Task: estimate the HSE06+D3(BJ) result for TiSn$_2$Se$_6$ (R-3, rhombohedral) (remark: doubtful: it includes the strain energy of another functional's geometry).
Answer: formation enthalpy -0.64 eV atom⁻¹

Task: estimate the MACE-MPA-0 (machine-learned potential) result for SnPbSi4CGe5 (R3).
Answer: formation enthalpy 0.25 eV atom⁻¹

Task: estimate the HSE06 result for CuIrNiAl (Pmmm, orthorhombic).
Answer: formation enthalpy -0.45 eV atom⁻¹

Q: What does PET-OMat-S (machine-learned potential) give for ordered PbS$_{0.25}$Te$_{0.75}$ (R-3m, rhombohedral) (R3m site ordering, fraction of unlike pairs = 25%)?
A: The formation enthalpy is -0.43 eV atom⁻¹.

Task: estimate the r2SCAN result for VMoSi (Pnma, orthorhombic).
Answer: formation enthalpy -0.32 eV atom⁻¹

Q: What does PBEsol give for AgScSe2 (P3m1)?
A: The formation enthalpy is -1.06 eV atom⁻¹.

Q: What does SevenNet-0 (machine-learned potential) give for ReRu$_3$ (P6$_3$/mmc, hexagonal)?
A: The formation enthalpy is -0.10 eV atom⁻¹.

Task: estimate the r2SCAN+rVV10 result for ordered Cs$_{0.2}$Na$_{0.8}$Cl (Immm, orthorhombic) (remark: doubtful: it includes the strain energy of another functional's geometry).
Answer: formation enthalpy -2.08 eV atom⁻¹

Task: estimate the WC result for Hf2AlO (P63/mmc).
Answer: formation enthalpy -1.47 eV atom⁻¹

Task: estimate the LDA result for C$_{14}$H$_{10}$N$_4$S$_4$ (C2/m, monoclinic) (remark: doubtful: it includes the strain energy of another functional's geometry).
Answer: formation enthalpy 0.05 eV atom⁻¹

Task: estimate the r2SCAN result for MgCd$_4$S$_4$Te (I-4m2, tetragonal).
Answer: formation enthalpy -0.89 eV atom⁻¹

Q: What does r2SCAN+D3(BJ)-ATM+SOC give for Sr$_2$Ag$_2$SeTeF$_2$ (Cmm2, orthorhombic) (remark: doubtful: it includes the strain energy of another functional's geometry)?
A: The formation enthalpy is -2.22 eV atom⁻¹.

Q: What does MS-PBEl give for NbZn$_2$ (I4/mmm, tetragonal)?
A: The formation enthalpy is -0.12 eV atom⁻¹.

Q: What does WC give for YRhH$_6$ (R-3m, rhombohedral)?
A: The formation enthalpy is -0.45 eV atom⁻¹.

Task: estimate the PET-MAD-S 1.6 (machine-learned potential) result for LaZrN2 (R-3m).
Answer: formation enthalpy -1.79 eV atom⁻¹

Q: What does BEEF-vdW give for Sn$_2$Cd$_3$Hg$_3$Se$_2$Te$_6$ (P1, triclinic) (remark: doubtful: it includes the strain energy of another functional's geometry)?
A: The formation enthalpy is -0.20 eV atom⁻¹.

Q: What does r2SCAN give for Cu$_7$Ru (Fm-3m, cubic) (remark: doubtful: it includes the strain energy of another functional's geometry)?
A: The formation enthalpy is 0.15 eV atom⁻¹.

Task: estimate the PET-OMAD-S (machine-learned potential) result for YPd4Cu2Al (R-3m).
Answer: formation enthalpy -0.61 eV atom⁻¹

Q: What does LDA give for Hf$_3$Pt (Pm-3n, cubic) (remark: doubtful: it includes the strain energy of another functional's geometry)?
A: The formation enthalpy is -0.54 eV atom⁻¹.

Task: estimate the PBEsol result for Y$_2$CoCrO$_6$ (R-3, rhombohedral).
Answer: formation enthalpy -2.58 eV atom⁻¹

Task: estimate the SCAN+rVV10 result for SnBi$_4$S$_7$ (P-3m1, trigonal).
Answer: formation enthalpy -0.36 eV atom⁻¹

Q: What does MACE-MPA-0 (machine-learned potential) give for Hf$_2$TiSe$_4$Te$_2$ (Cm, monoclinic) (remark: doubtful: it includes the strain energy of another functional's geometry)?
A: The formation enthalpy is -1.12 eV atom⁻¹.

Task: estimate the PET-OMat-S (machine-learned potential) result for Sc$_2$InSe$_4$Cl (C2/m, monoclinic).
Answer: formation enthalpy -1.27 eV atom⁻¹

Q: What does OFR2 give for MgCd$_2$Hg$_2$Se$_5$ (C2/m, monoclinic) (remark: doubtful: it includes the strain energy of another functional's geometry)?
A: The formation enthalpy is -0.52 eV atom⁻¹.